Relaxed structures from a DFT study of these cases:
- Ge on Ga's site with added H near the interface of amorphous HfO2 on amorphous InGaZnO4
- Ge on Ga's site near the interface of amorphous HfO2 on amorphous InGaZnO4

They can include metastable forms and reference structures, such as a clean host or a free molecule. Learned potentials proposed many of the starting structures, and made any amorphous part.

A periodic cell (Ga19GeHHf40In20O160Zn20, charge +2), relaxed in r2SCAN:
261
Lattice="11 0 0 0 11 0 0 0 26.3517" pbc="T T T"
O 7.81 1.035 0.057
O 5.999 8.396 0.11
In 1.682 9.317 0.216
O 4.337 5.704 0.433
O 5.136 0.08 0.454
Ga 0.839 4.338 0.715
O 3.391 8.267 0.664
In 9.471 2.176 0.867
O 10.347 5.602 0.893
Zn 5.19 2.013 0.982
O 0.183 7.964 1.112
O 7.592 9.766 1.536
Zn 6.958 7.542 1.606
O 7.157 5.46 1.681
In 4.799 9.563 1.813
O 0.716 10.298 1.845
In 1.857 1.043 1.893
In 9.669 9.568 1.851
O 0.734 2.847 1.986
O 1.811 5.36 1.995
Zn 7.226 0.592 2.056
O 3.629 2.157 2.197
Ga 8.966 5.523 2.249
In 3.602 6.604 2.192
O 6.575 2.427 2.349
O 8.768 7.468 2.316
Ga 0.624 6.775 2.467
O 9.216 0.875 2.631
O 9.197 3.674 2.641
Zn 6.129 4.225 2.797
O 5.322 7.748 2.789
O 3.177 10.444 2.841
Zn 2.914 3.779 2.893
O 1.962 7.819 3.144
O 5.825 10.859 3.399
O 4.488 4.885 3.464
Ga 1.591 9.61 3.574
Zn 4.212 0.945 3.702
O 10.441 5.939 3.651
Zn 8.099 2.461 3.801
In 0.085 3.857 3.778
O 10.316 9.305 3.927
O 1.218 0.605 4.092
O 7.665 5.979 4.527
In 9.111 7.614 4.518
In 10.18 0.399 4.564
O 1.978 3.981 4.606
In 5.775 7.147 4.733
Ga 6.825 10.363 4.827
O 3.657 6.792 4.994
O 7.265 8.633 5.008
O 6.799 3.225 5.077
O 8.165 0.655 5.213
O 10.209 2.627 5.186
O 3.738 1.729 5.401
In 3.656 4.763 5.547
O 2.031 9.404 5.464
Ga 7.276 4.793 5.877
In 2.014 0.63 6.07
Zn 5.436 2.15 6.056
Ga 2.991 7.993 6.156
O 5.984 0.08 6.334
O 5.643 5.572 6.322
O 9.938 7.535 6.476
O 10.952 10.769 6.487
O 4.745 8.454 6.75
Zn 0.396 8.824 6.728
Ga 10.652 3.058 6.914
Ga 7.755 0.996 7.04
O 0.086 4.771 7.399
O 8.347 4.895 7.389
O 1.873 7.451 7.513
Ga 4.882 10.137 7.451
O 1.016 1.933 7.612
O 3.319 4.458 7.6
Ga 9.771 6.098 7.561
O 6.471 2.227 7.716
O 9.202 2.183 7.749
Zn 5.561 6.934 7.707
O 3.157 10.743 7.704
Zn 1.756 5.573 8.029
O 8.454 10.643 8.088
In 10.411 0.419 8.418
O 7.221 7.254 8.645
O 0.614 9.564 8.83
In 7.814 3.451 8.905
Zn 2.079 2.281 9.133
O 5.727 10.368 9.065
In 7.609 9.169 9.185
Ga 2.384 10.026 9.227
Ga 4.235 4.503 9.271
O 4.54 6.46 9.302
O 10.275 6.658 9.311
Zn 5.534 1.367 9.382
O 3.989 2.624 9.574
O 6.116 4.495 9.971
Ga 10.919 8.315 10.012
O 2.405 5.358 10.055
O 3.658 8.952 10.077
O 2.203 0.451 10.313
O 7.136 1.969 10.316
O 10.113 0.972 10.387
Ga 3.078 7.113 10.386
In 6.412 6.57 10.511
O 8.979 3.963 10.615
O 9.302 9.042 10.556
Ga 9.664 5.669 10.764
O 1.426 2.734 10.932
O 1.42 7.881 11.029
O 6.442 8.756 10.986
Ge 4.975 9.774 11.059
O 5.057 0.51 11.288
In 8.336 0.647 11.325
Zn 0.657 0.587 11.499
In 3.425 1.817 11.57
Ga 1.756 4.396 11.605
O 8.237 6.476 11.583
Zn 6.861 3.385 11.7
O 0.042 5.18 11.875
O 4.423 6.828 11.893
O 3.602 3.963 12.028
In 9.929 3.211 12.438
H 4.431 7.716 12.411
O 0.316 9.909 12.526
In 8.807 8.477 12.562
O 4.47 9.267 12.741
O 8.046 2.155 12.876
Ga 4.464 5.249 12.925
Ga 1.146 8.313 12.965
O 8.044 10.472 12.951
O 10.957 1.567 13.146
O 6.214 4.59 13.076
O 2.862 0.976 13.395
O 10.514 7.453 13.357
O 1.337 3.944 13.524
O 2.094 6.722 13.498
Zn 7.8 5.844 13.666
O 7.392 7.69 13.785
O 9.438 4.61 13.942
Zn 6.065 8.982 13.953
Zn 10.592 10.761 14.027
Hf 0.291 5.679 14.133
Zn 3.409 10.253 14.232
Hf 1.562 2.152 14.417
Hf 7.618 0.942 14.601
O 4.277 5.487 14.733
O 1.932 8.924 14.752
O 5.81 2.187 15.104
O 9.255 0.009 15.335
Hf 3.029 7.124 15.338
O 4.706 8.232 15.276
O 6.503 10.421 15.313
Hf 5.718 4.201 15.363
O 0.894 0.354 15.579
O 7.342 5.235 15.587
O 8.571 2.394 15.751
O 2.967 2.741 15.799
O 0.243 2.878 15.819
O 1.659 5.595 15.862
O 10.217 6.033 15.859
O 3.973 10.707 16.078
Hf 9.142 4.331 16.164
Hf 4.498 1.495 16.573
Hf 10.195 1.295 16.659
Hf 5.676 9.165 16.819
Hf 1.111 9.656 16.774
O 7.336 8.058 16.995
O 2.248 7.84 17.128
O 10.65 8.223 17.148
O 5.362 4.195 17.27
Hf 1.747 3.437 17.399
Hf 0.524 6.399 17.454
O 10.796 4.311 17.628
O 4.904 7.423 17.825
O 10.422 10.594 17.807
O 8.225 4.694 17.915
O 5.81 1.435 18.032
Hf 6.663 6.181 18.124
Hf 8.901 8.759 18.157
O 2.254 10.273 18.219
O 0.972 1.877 18.333
O 9.275 1.982 18.323
O 3.41 2.375 18.274
O 2.024 5.183 18.556
O 7.861 10.426 18.568
O 5.052 9.874 18.656
Hf 3.442 8.487 19.022
Hf 5.174 3.255 19.182
O 8.008 7.2 19.229
Hf 9.718 3.805 19.301
O 10.486 6.116 19.305
Hf 9.549 0.417 19.65
Hf 2.469 0.839 19.628
O 5.714 5.331 19.639
O 1.549 7.792 19.678
Hf 6.216 0.234 19.804
O 9.877 8.971 19.965
O 6.777 2.524 20.172
O 4.474 1.28 20.346
Hf 1.288 5.778 20.384
O 0.438 0.203 20.537
O 8.519 4.789 20.521
O 2.873 9.954 20.578
O 0.355 4.008 20.653
O 4.165 7.609 20.662
O 9.595 2.217 20.779
O 4.101 3.841 20.789
Hf 9.173 6.68 20.924
O 8.018 0.176 20.951
Hf 0.687 9.148 21.051
O 2.184 2.013 21.305
O 5.907 9.918 21.481
Hf 4.589 5.728 21.594
O 0.074 7.016 21.747
Hf 7.474 3.535 21.765
Hf 0.303 2.233 21.862
O 7.844 7.827 21.872
O 2.464 5.929 21.983
Hf 4.04 2.333 22.305
O 6.435 5.208 22.256
Hf 4.085 9.223 22.253
Hf 7.821 9.776 22.419
O 10.026 9.565 22.547
O 1.999 8.687 22.583
O 3.939 0.222 22.819
O 6.073 2.417 22.865
O 8.877 5.606 22.853
O 5.014 7.385 23.085
O 4.074 4.292 23.203
O 8.62 2.887 23.302
O 0.55 0.811 23.427
O 0.33 3.398 23.498
Hf 1.461 6.963 23.461
Hf 7.18 6.71 23.552
O 8.454 0.083 24.024
O 7.192 8.735 24.128
O 3.185 2.113 24.266
Hf 9.625 4.41 24.363
Hf 10.342 10.414 24.371
O 6.059 0.282 24.543
O 3.885 9.264 24.497
Hf 7.204 1.999 24.604
O 0.023 6.016 24.591
O 2.888 6.345 24.704
Hf 4.061 0.242 24.85
O 5.824 5.82 24.869
O 0.553 8.617 24.875
Hf 1.143 2.064 24.985
Hf 3.959 4.345 25.173
O 8.427 6.317 25.265
Hf 4.522 7.419 25.311
O 5.508 3.023 25.693
O 8.192 3.583 25.666
Hf 7.215 10.013 25.786
O 10.733 0.807 25.902
O 10.704 3.347 25.919
Hf 10.1 7.266 25.875
O 9.249 9.237 25.907
O 2.217 3.682 26
O 2.327 0.389 26.102
Zn 6.867 4.902 26.218

A periodic cell (Ga19GeHHf40In20O160Zn20, charge +2), relaxed in HSE06:
261
Lattice="11 0 0 0 11 0 0 0 26.3517" pbc="T T T"
O 7.816 1.046 0.064
O 6.001 8.409 0.11
In 1.675 9.32 0.235
O 4.332 5.72 0.419
O 5.139 0.082 0.466
Ga 0.838 4.332 0.725
O 3.387 8.28 0.656
In 9.472 2.159 0.872
O 10.354 5.604 0.878
Zn 5.188 2.013 0.994
O 0.168 7.968 1.121
O 7.628 9.767 1.52
Zn 6.953 7.517 1.589
O 7.161 5.442 1.67
In 4.803 9.558 1.804
In 1.856 1.036 1.903
In 9.674 9.534 1.864
O 0.712 10.295 1.856
O 0.768 2.854 2.006
O 1.816 5.374 1.982
Zn 7.23 0.579 2.067
O 3.62 2.145 2.206
Ga 8.973 5.512 2.228
In 3.599 6.608 2.172
O 8.758 7.446 2.318
O 6.564 2.416 2.371
Ga 0.625 6.772 2.466
O 9.215 3.674 2.628
O 9.207 0.903 2.658
Zn 6.135 4.223 2.809
O 5.315 7.74 2.768
O 3.183 10.438 2.819
Zn 2.912 3.777 2.89
O 1.963 7.821 3.128
O 5.838 10.828 3.411
O 4.484 4.893 3.458
O 10.446 5.927 3.638
Ga 1.622 9.611 3.569
Zn 4.222 0.926 3.696
Zn 8.116 2.456 3.794
In 0.086 3.852 3.788
O 10.265 9.291 3.928
O 1.212 0.577 4.101
O 7.66 5.954 4.518
In 9.09 7.59 4.515
In 10.178 0.373 4.57
O 1.981 3.996 4.599
In 5.779 7.118 4.697
Ga 6.827 10.337 4.849
O 3.678 6.816 4.982
O 7.243 8.6 5.004
O 6.818 3.204 5.087
O 8.175 0.608 5.244
O 10.229 2.61 5.187
O 3.75 1.66 5.413
O 2.046 9.404 5.449
In 3.632 4.807 5.537
Ga 7.271 4.781 5.878
In 2.014 0.599 6.075
Zn 5.446 2.128 6.054
Ga 2.999 7.999 6.151
O 5.644 5.573 6.295
O 5.999 0.051 6.364
O 9.911 7.496 6.465
O 10.952 10.732 6.489
Zn 0.388 8.781 6.707
O 4.728 8.458 6.775
Ga 10.658 3.019 6.922
Ga 7.76 0.972 7.059
O 0.09 4.73 7.403
O 8.343 4.877 7.388
O 1.825 7.409 7.426
Ga 4.87 10.133 7.463
O 1.014 1.892 7.618
O 3.319 4.453 7.571
Ga 9.788 6.057 7.551
O 6.479 2.209 7.722
Zn 5.569 6.929 7.693
O 3.148 10.726 7.716
O 9.203 2.156 7.758
Zn 1.762 5.561 8.044
O 8.445 10.619 8.118
In 10.412 0.374 8.409
O 7.189 7.238 8.689
O 0.633 9.527 8.832
In 7.815 3.446 8.905
O 5.709 10.375 9.09
Zn 2.073 2.244 9.154
Ga 4.226 4.512 9.247
O 4.507 6.448 9.24
In 7.681 9.112 9.2
Ga 2.382 10.01 9.245
O 10.282 6.614 9.307
Zn 5.53 1.424 9.396
O 3.972 2.645 9.593
O 6.109 4.494 9.954
Ga 10.97 8.254 10.001
O 2.424 5.33 10.08
O 3.674 8.948 10.077
O 2.217 0.441 10.321
O 7.148 1.973 10.319
O 10.121 0.909 10.366
In 6.335 6.576 10.548
Ga 3.153 7.07 10.475
O 9.358 8.973 10.548
O 8.959 3.949 10.642
Ga 9.629 5.661 10.769
Ge 5.043 9.828 10.879
O 1.426 2.711 10.956
O 1.463 7.868 11.037
O 6.487 8.805 10.972
O 5.048 0.526 11.289
In 8.363 0.697 11.338
Zn 0.66 0.596 11.503
In 3.423 1.817 11.595
Ga 1.751 4.376 11.617
O 8.201 6.472 11.57
Zn 6.895 3.429 11.685
O 4.496 6.786 11.832
O 0.025 5.177 11.87
O 3.558 3.918 12.148
In 9.939 3.251 12.492
In 8.819 8.479 12.531
O 0.342 9.923 12.544
H 4.371 8.377 12.597
O 4.514 9.348 12.679
O 8.068 2.182 12.879
Ga 4.465 5.293 12.885
O 8.091 10.491 12.937
Ga 1.143 8.323 12.96
O 6.213 4.59 13.094
O 10.943 1.581 13.153
O 10.514 7.468 13.344
O 2.854 0.972 13.418
O 1.263 3.952 13.542
O 2.092 6.756 13.517
Zn 7.776 5.867 13.673
O 7.434 7.719 13.782
O 9.411 4.649 13.967
Zn 6.146 9.026 13.987
Zn 10.587 10.775 14.031
Hf 0.287 5.71 14.14
Hf 1.551 2.159 14.427
Zn 3.367 10.31 14.361
Hf 7.631 0.975 14.597
O 4.287 5.532 14.716
O 1.933 8.946 14.778
O 5.829 2.191 15.061
O 4.679 8.337 15.222
O 9.256 0.041 15.347
Hf 5.708 4.212 15.308
Hf 3.044 7.145 15.346
O 6.531 10.448 15.311
O 0.891 0.358 15.595
O 7.297 5.278 15.649
O 8.575 2.425 15.757
O 2.935 2.742 15.815
O 0.25 2.874 15.842
O 1.651 5.636 15.854
O 10.212 6.051 15.867
O 4.038 10.783 16.144
Hf 9.122 4.363 16.172
Hf 4.541 1.6 16.604
Hf 10.19 1.311 16.672
Hf 5.648 9.224 16.823
Hf 1.097 9.662 16.794
O 7.33 8.121 17.016
O 2.241 7.852 17.138
O 5.253 3.982 17.177
O 10.646 8.232 17.163
Hf 1.737 3.428 17.417
Hf 0.524 6.405 17.452
O 10.783 4.322 17.625
O 4.894 7.459 17.76
O 10.412 10.603 17.814
O 8.219 4.726 17.926
O 5.821 1.428 18.074
Hf 6.718 6.242 18.099
Hf 8.91 8.805 18.163
O 2.251 10.271 18.233
O 9.271 1.993 18.336
O 3.395 2.369 18.306
O 0.959 1.885 18.361
O 2.004 5.191 18.554
O 7.87 10.46 18.598
O 5.06 9.872 18.687
Hf 3.441 8.498 19.024
Hf 5.185 3.26 19.188
O 8.026 7.232 19.233
Hf 9.727 3.805 19.308
O 10.486 6.123 19.315
O 5.708 5.321 19.53
Hf 2.474 0.845 19.639
Hf 9.553 0.428 19.671
O 1.55 7.8 19.69
Hf 6.221 0.243 19.83
O 9.885 9.027 19.968
O 6.78 2.541 20.204
O 4.479 1.291 20.369
Hf 1.28 5.791 20.383
O 8.519 4.788 20.512
O 0.452 0.217 20.555
O 2.878 9.955 20.585
O 0.353 4.018 20.661
O 4.167 7.604 20.654
O 9.615 2.223 20.785
O 4.122 3.859 20.798
Hf 9.175 6.665 20.93
O 8.023 0.188 20.977
Hf 0.691 9.161 21.058
O 2.195 2.028 21.315
O 5.92 9.916 21.499
Hf 4.57 5.739 21.602
O 0.068 7.023 21.748
Hf 7.476 3.562 21.785
Hf 0.315 2.238 21.871
O 7.87 7.826 21.886
O 2.455 5.936 21.983
O 6.425 5.241 22.223
Hf 4.048 2.342 22.311
Hf 4.091 9.233 22.256
Hf 7.835 9.775 22.428
O 2 8.691 22.585
O 10.037 9.572 22.56
O 3.949 0.231 22.83
O 8.854 5.571 22.846
O 6.077 2.449 22.891
O 5.007 7.392 23.084
O 4.066 4.302 23.205
O 8.621 2.885 23.311
O 0.55 0.82 23.439
O 0.328 3.394 23.515
Hf 1.463 6.972 23.461
Hf 7.177 6.715 23.551
O 8.455 0.073 24.04
O 7.187 8.737 24.127
O 3.193 2.116 24.279
Hf 9.625 4.408 24.372
Hf 10.348 10.416 24.383
O 3.897 9.271 24.488
O 6.061 0.3 24.561
Hf 7.209 2.007 24.611
O 0.021 6.023 24.576
O 2.891 6.356 24.7
Hf 4.065 0.243 24.858
O 5.826 5.833 24.864
O 0.566 8.623 24.892
Hf 1.145 2.065 24.993
Hf 3.945 4.359 25.17
O 8.441 6.323 25.244
Hf 4.524 7.431 25.306
O 5.505 3.057 25.72
O 8.191 3.588 25.66
Hf 7.23 10.019 25.784
O 10.738 0.805 25.91
O 10.698 3.334 25.939
Hf 10.105 7.267 25.867
O 9.258 9.229 25.893
O 2.207 3.692 25.994
O 2.326 0.382 26.111
Zn 6.832 4.869 26.216

A periodic cell (Ga19GeHHf40In20O160Zn20, charge +1, net moment 1 μB), relaxed in HSE06:
261
Lattice="11 0 0 0 11 0 0 0 26.3517" pbc="T T T"
O 7.939 1.082 0.033
O 6.062 8.432 0.077
In 1.711 9.348 0.222
O 4.336 5.759 0.423
O 5.2 0.11 0.479
Ga 0.832 4.33 0.711
O 3.422 8.31 0.655
O 10.377 5.61 0.849
In 9.621 2.079 0.932
Zn 5.213 2.044 1.016
O 0.182 7.982 1.11
O 7.672 9.787 1.486
O 7.182 5.412 1.645
Zn 6.964 7.479 1.552
In 4.839 9.571 1.797
In 1.892 1.029 1.92
In 9.698 9.529 1.865
O 0.741 10.294 1.85
Zn 7.266 0.599 2.023
O 0.727 2.811 1.968
O 1.82 5.354 1.976
O 3.636 2.147 2.22
Ga 8.992 5.494 2.187
In 3.609 6.619 2.185
O 8.762 7.433 2.299
O 6.603 2.408 2.393
Ga 0.629 6.762 2.443
O 9.228 3.655 2.624
O 9.257 0.84 2.654
O 5.342 7.742 2.749
O 3.204 10.428 2.827
Zn 2.945 3.792 2.873
Zn 6.191 4.22 2.865
O 1.969 7.812 3.099
O 4.509 4.886 3.448
O 5.855 10.83 3.362
O 10.449 5.913 3.609
Ga 1.629 9.6 3.558
Zn 4.242 0.915 3.709
Zn 8.135 2.444 3.838
In 0.091 3.838 3.781
O 10.288 9.261 3.921
O 1.214 0.575 4.094
O 7.639 5.946 4.525
In 9.088 7.565 4.495
In 10.183 0.341 4.577
O 1.984 3.987 4.563
In 5.771 7.14 4.703
Ga 6.838 10.341 4.802
O 3.66 6.801 4.929
O 7.259 8.608 4.96
O 6.781 3.227 5.079
O 8.165 0.634 5.201
O 10.195 2.598 5.162
O 3.729 1.663 5.404
O 2.024 9.385 5.427
In 3.633 4.799 5.52
Ga 7.241 4.788 5.899
In 1.998 0.589 6.073
Zn 5.423 2.129 6.059
Ga 2.978 7.974 6.113
O 5.966 0.061 6.276
O 5.619 5.594 6.293
O 9.901 7.449 6.442
O 10.937 10.717 6.483
O 4.721 8.454 6.687
Zn 0.361 8.757 6.688
Ga 10.613 2.982 6.912
Ga 7.723 0.933 7.038
O 0.068 4.697 7.347
O 8.301 4.852 7.415
O 1.805 7.364 7.373
Ga 4.863 10.127 7.407
O 3.288 4.389 7.531
Ga 9.761 6.013 7.533
O 0.978 1.869 7.59
O 6.455 2.17 7.722
Zn 5.546 6.962 7.692
O 3.126 10.693 7.685
O 9.165 2.128 7.754
Zn 1.742 5.522 8.015
O 8.428 10.537 8.002
In 10.344 0.324 8.422
O 7.133 7.303 8.717
O 0.598 9.476 8.78
In 7.762 3.377 8.933
O 5.704 10.375 8.992
Zn 2.025 2.244 9.116
Ga 4.203 4.481 9.207
O 4.433 6.412 9.161
Ga 2.344 9.989 9.209
O 10.267 6.519 9.291
In 7.523 9.217 9.262
Zn 5.48 1.323 9.407
O 3.934 2.609 9.571
O 6.073 4.477 9.917
Ga 10.939 8.183 9.926
O 2.38 5.282 10.045
O 3.604 8.894 10.04
O 2.099 0.408 10.286
O 9.979 0.872 10.37
O 7.043 1.945 10.39
In 6.292 6.551 10.517
Ga 3.125 7.01 10.467
O 9.31 8.87 10.462
O 8.89 3.912 10.672
Ga 9.602 5.605 10.771
O 1.361 2.704 10.911
O 1.413 7.824 10.99
O 6.319 8.775 11.038
Ge 4.79 9.665 11.143
O 4.874 0.424 11.255
Zn 0.539 0.571 11.472
In 8.208 0.588 11.45
In 3.31 1.818 11.543
Ga 1.709 4.354 11.601
O 8.172 6.427 11.591
Zn 6.853 3.428 11.706
O 4.508 6.652 11.736
O 10.999 5.121 11.871
O 3.489 3.887 12.162
In 8.866 8.376 12.423
In 9.854 3.216 12.526
O 0.19 9.852 12.494
H 5.9 0.192 12.586
O 4.22 9.303 12.787
O 7.997 2.132 12.936
Ga 4.452 5.239 12.869
Ga 1.127 8.282 12.892
O 10.863 1.548 13.137
O 6.206 4.588 13.125
O 6.627 10.834 13.145
O 10.507 7.403 13.309
O 2.719 1.039 13.359
O 2.103 6.703 13.411
O 1.21 3.891 13.605
Zn 7.77 5.926 13.717
O 7.475 7.868 13.778
Zn 5.862 8.82 13.787
Zn 10.385 10.743 13.944
O 9.429 4.648 13.987
Hf 0.331 5.702 14.135
Zn 3.264 10.335 14.169
Hf 1.449 2.111 14.492
Hf 7.204 1.137 14.712
O 4.32 5.621 14.693
O 1.885 8.896 14.661
O 8.851 0.007 15.095
O 5.524 2.36 15.146
Hf 3.099 7.264 15.237
Hf 5.678 4.342 15.433
O 4.829 8.387 15.408
O 0.58 0.31 15.482
O 7.377 5.268 15.601
O 8.342 2.469 15.769
O 1.735 5.781 15.797
O 2.82 2.643 15.912
O 0.037 2.784 15.906
O 10.282 6.039 15.888
O 5.996 10.942 15.88
O 3.202 10.823 16.069
Hf 9.2 4.342 16.169
Hf 9.872 1.192 16.472
Hf 4.452 1.278 16.621
Hf 1.311 9.771 16.709
O 7.546 7.866 16.93
Hf 6.002 9.159 17.022
O 2.451 7.945 17.108
O 10.827 8.284 17.118
O 5.425 4.432 17.363
Hf 0.649 6.45 17.418
Hf 1.738 3.347 17.54
O 10.896 4.363 17.64
O 10.273 10.62 17.701
O 8.319 4.682 17.933
O 5.156 7.566 18.036
O 5.864 1.597 18.065
Hf 9.025 8.72 18.117
Hf 6.78 6.163 18.178
O 9.312 1.974 18.258
O 3.458 2.321 18.315
O 7.54 10.121 18.288
O 2.098 10.314 18.399
O 2.113 5.167 18.546
O 4.889 10.129 18.522
O 0.987 1.982 18.714
Hf 3.523 8.572 19.036
Hf 5.235 3.307 19.189
Hf 9.818 3.755 19.269
O 10.595 6.2 19.296
O 8.151 7.222 19.27
Hf 9.852 0.436 19.614
Hf 6.293 0.325 19.709
Hf 2.579 0.869 19.741
O 5.83 5.359 19.735
O 1.671 7.801 19.677
O 10.023 9.175 19.873
O 6.836 2.577 20.217
O 4.572 1.326 20.407
Hf 1.372 5.802 20.355
O 8.626 4.758 20.489
O 2.992 9.967 20.628
O 8.161 0.1 20.677
O 0.595 0.227 20.668
O 9.757 2.189 20.714
O 0.385 4.09 20.714
O 4.253 7.667 20.684
O 4.165 3.881 20.807
Hf 9.264 6.623 20.929
Hf 0.808 9.156 21.037
O 2.286 2.068 21.4
O 6.017 9.987 21.432
Hf 4.657 5.778 21.597
O 0.15 7.073 21.726
Hf 7.529 3.633 21.784
Hf 0.391 2.293 21.886
O 7.98 7.843 21.868
O 2.532 5.963 21.968
Hf 4.141 2.383 22.339
O 6.491 5.279 22.294
Hf 4.201 9.267 22.267
Hf 7.929 9.802 22.305
O 10.116 9.596 22.516
O 2.093 8.714 22.593
O 8.911 5.581 22.824
O 4.053 0.269 22.851
O 6.186 2.484 22.914
O 5.091 7.438 23.096
O 8.789 2.874 23.187
O 4.145 4.325 23.219
O 0.611 0.855 23.446
Hf 1.531 6.992 23.435
O 0.436 3.434 23.538
Hf 7.235 6.776 23.569
O 8.53 0.155 23.928
O 7.262 8.832 24.05
O 3.263 2.148 24.31
Hf 9.698 4.425 24.323
Hf 10.406 10.435 24.338
Hf 7.393 1.977 24.527
O 3.972 9.309 24.501
O 6.137 0.352 24.589
O 0.079 6.048 24.554
O 2.938 6.376 24.685
Hf 4.142 0.277 24.878
O 5.882 5.901 24.894
O 0.622 8.653 24.87
Hf 1.207 2.071 25.004
Hf 3.96 4.382 25.181
O 8.495 6.423 25.212
Hf 4.561 7.452 25.315
O 8.171 3.667 25.466
O 5.499 3.14 25.802
Hf 10.158 7.302 25.828
O 9.306 9.27 25.837
Hf 7.285 10.034 25.757
O 10.825 0.776 25.907
O 10.69 3.314 25.925
O 2.216 3.714 26.001
O 2.395 0.401 26.125
Zn 6.78 4.786 26.217
